First-principles data

Cu2NiSn3S8 (R-3m); r²SCAN shifted to the HSE06 gap; ordinary index n_o at 589 nm (E ⊥ c) 3.45; n_c(589 nm) 3.49